YIr3B2 in No. 191 / r²SCAN / percent change of axes for 1 percent of volume (a) 0.30 / percent change of axes for 1 percent of volume (c) 0.41
Li2BaCaP2 in No. 164 / r²SCAN / rms displacement at 298 K (Li, c) 0.219 Å / rms displacement at 298 K (Li, perpendicular to c) 0.115 Å / rms displacement at 298 K (Ba, c) 0.105 Å / rms displacement at 298 K (Ba, perpendicular to c) 0.110 Å / rms displacement at 298 K (Ca, c) 0.101 Å / rms displacement at 298 K (Ca, perpendicular to c) 0.120 Å
Sr3TaAs3O in No. 62, 600 K / r2SCAN+rVV10 / median free path (heat carriers) 17 nm / median speed (heat carriers) 1.9 km/s / median lifetime (heat carriers) 7.2 ps
La2MgCoO6 in No. 148 / r2SCAN+U / energy above hull 0.0 meV/atom / density 6.62 g/cm³
AuCrSe4 in No. 10, 300 K / r²SCAN / lattice thermal conductivity within one 100 nm grain (a) 2.7 W/(m K) / lattice thermal conductivity within one 100 nm grain (b) 14 W/(m K) / lattice thermal conductivity within one 100 nm grain (c) 3.9 W/(m K)
orthorhombic silver aluminum oxide, 300 K / r²SCAN / median free path (heat carriers) 2.4 nm / median speed (heat carriers) 2.0 km/s / median lifetime (heat carriers) 2.7 ps
PbTi(PO4)2 in C2/c / r²SCAN (remark: has imaginary modes) / electronic permittivity 3.78 / refractive index 1.94 / birefringence 0.066 / reflectance below the gap 0.103 / electronic polarisability 18.4 Å³ per formula unit / highest polar longitudinal frequency 1166 cm-1
MgCd4Se5 in No. 160, 300 K / r2SCAN+rVV10 / frequency below which heat is carried (50%) 29 cm-1 / frequency below which heat is carried (90%) 82 cm-1